C<sub>14</sub>H<sub>8</sub>S<sub>6</sub> (space group #14), at 1 GPa | rVV10 | electron effective mass 2.02 m_0
ZnPtF6 (space group R-3) | HISS | electron effective mass 2.05 m_0
CH4N2Te (space group P21212), at 0.5 GPa | r2SCAN+rVV10 (remark: doubtful) | electron effective mass 1.29 m_0
CdSe<sub>2</sub>TeZn<sub>2</sub> (space group #156), same cell size and shape as MgZn<sub>2</sub>Se<sub>2</sub>Te | HSE | electron effective mass 0.12 m_0